With GGA-PBE, we obtain for CaO6ScSrV (#82) (remark: doubtful: the cell and its end members may not have kept one structure) an alloy formation enthalpy from the I4/m parent compounds Sr2ScVO6 and Ca2ScVO6 of 4.034 meV/atom.
With GFN1-xTB (tight binding), we obtain for As substituting for S (site 3 of 3) in W2Mo3S3Se7 (Cm) (1 in 6) (remark: doubtful: it relaxed to a cell whose proportions differ from the given one's by over 8%) a theoretical widest gap in the density of states around E_F of 0.831 eV and a theoretical ε(lowest unoccupied) − ε(highest occupied) of 0.000 eV.
With PBEsol+D3, we obtain for Al2SSe (#160) a theoretical E_g^dir of 2.355 eV.
Calculations on Cd on the Pb site in L12 PbPt3 (#221) (substituted fraction x = 1/8) with GGA-PBEsol yield an a of 4.057 Å, a mean distance between the dopant and its 12 nearest neighbours of 2.838 Å and a volume change per atom of -0.869 %.